First-principles data

With HSE06 (relaxed in HSE06), we obtain for molecular O₂ trapped interstitially in an amorphous In/Ga/Zn oxide, In:Ga:Zn = 1:1:4 (at a site beside a void where it rests at charge 0 as a triplet O2 molecule, with O bonded to Zn at 2.41 Å, and O bonded to Zn at 2.22 Å) (remark: a learned potential made the glass; not checked against measurements, and a related check on crystals missed; one site in one model) an effective two-electron correlation energy (U_eff) of 0.94 eV.
Calculations on the gas-phase dissociative electron attachment e⁻ + SnH2Cl2 → SnHCl2⁻ + H with ωB97M-V//ωB97X-D3(BJ) (remark: not checked against measurements) yield a thermochemical onset at 0 K of -0.21 eV.